{"compound": "ordered BaMg0.5Zn1.5", "space_group": "#63", "method": "DFT-r2SCAN", "interband ε2 (3 eV)": 11, "interband ε2 (5 eV)": 2.8}
{"compound": "Zr6MnGe2", "space_group": "P-62m", "method": "DFT-r2SCAN", "interband ε2 (0.5 eV)": 82, "interband ε2 (0.75 eV)": 56, "interband ε2 (1 eV)": 40, "interband ε2 (1.25 eV)": 34, "interband ε2 (1.5 eV)": 27, "interband ε2 (2 eV)": 19}
{"compound": "Sc4Ru2CuAl", "space_group": "#166", "method": "DFT-r2SCAN", "interband ε2 (0.5 eV)": 53, "interband ε2 (0.75 eV)": 44, "interband ε2 (1 eV)": 30, "interband ε2 (1.25 eV)": 17, "interband ε2 (1.5 eV)": 14, "interband ε2 (2 eV)": 13}
{"compound": "Mg4Pd", "space_group": "#88", "method": "DFT-r2SCAN", "interband ε2 (0.5 eV)": 201, "interband ε2 (0.75 eV)": 91, "interband ε2 (1 eV)": 47, "interband ε2 (1.25 eV)": 29, "interband ε2 (1.5 eV)": 21, "interband ε2 (2 eV)": 9.0}
{"compound": "Y2RuIn8", "space_group": "P4/mmm", "method": "DFT-r2SCAN", "interband ε2 (0.5 eV)": 46, "interband ε2 (0.75 eV)": 46, "interband ε2 (1 eV)": 41, "interband ε2 (1.25 eV)": 35, "interband ε2 (1.5 eV)": 35, "interband ε2 (2 eV)": 28}
{"compound": "TiFe4Si2", "space_group": "#136", "method": "DFT-r2SCAN", "interband ε2 (3 eV)": 13, "interband ε2 (5 eV)": 7.6}
{"compound": "Ti3Se2", "space_group": "I4/mmm", "method": "r2SCAN+rVV10", "interband ε2 (3 eV)": 14, "interband ε2 (5 eV)": 6.7}
{"compound": "ScHfRhPd", "space_group": "#216", "method": "DFT-r2SCAN", "interband ε2 (3 eV)": 6.9, "interband ε2 (5 eV)": 15}